Within r²SCAN, GdRh3Si2 (P6/mmm) is found to have a spontaneous magnetization of 0.86 T and a spin polarisation at the Fermi level of 3 %.
Within r²SCAN, Ba5Pd2Sn (I4/mcm) is found to have a spontaneous magnetization of 0.016 T and a spin polarisation at the Fermi level of -14 %.
Within r²SCAN, CoPt9Al2 (P4/mmm) is found to have a spontaneous magnetization of 0.23 T and a spin polarisation at the Fermi level of 5 %.
Within r²SCAN+U, CuTi(PO4)2 (P1) is found to have a spontaneous magnetization of 0.027 T.
Within r²SCAN, Fe5Al (C2/m) is found to have a spontaneous magnetization of 2.03 T and a spin polarisation at the Fermi level of -47 %.
Within r²SCAN, Sr2Ca6Pd (Fm-3m) is found to have a spontaneous magnetization of 0.039 T and a spin polarisation at the Fermi level of -6 %.
Within r²SCAN, NbV6Sn6 (P6/mmm) is found to have a spontaneous magnetization of 0.054 T and a spin polarisation at the Fermi level of 25 %.
CrVTe4 (C2/m) was studied in r²SCAN+rVV10, where its spontaneous magnetization equals 0.29 T and its spin polarisation at the Fermi level equals 37 %.
Within r²SCAN, K2SrZn3F12 (R-3m) is found to have a spontaneous magnetization of 0.089 T and a spin polarisation at the Fermi level of -100 %.
Within r²SCAN+U, Ti2O3F (Pmn21) is found to have a spontaneous magnetization of 0.18 T and a spin polarisation at the Fermi level of 100 %.
Y6AgIn3 (P21/m) was studied in r²SCAN, where its spontaneous magnetization equals 0.063 T and its spin polarisation at the Fermi level equals 13 %.
Within r²SCAN, Sc4FeGa3 (P4/mmm) is found to have a spontaneous magnetization of 0.079 T and a spin polarisation at the Fermi level of -14 %.
KMgUBr6 (P-31c) was studied in r²SCAN+U, where its spontaneous magnetization equals 0.11 T.
ScFe4Zn (F-43m) was studied in r²SCAN, where its spontaneous magnetization equals 1.26 T and its spin polarisation at the Fermi level equals -40 %.
V5Fe (Cmmm) was studied in r²SCAN, where its spontaneous magnetization equals 0.003 T and its spin polarisation at the Fermi level equals 13 %.
La5Np2S12 (C2/m) was studied in r²SCAN+rVV10, where its spontaneous magnetization equals 0.11 T.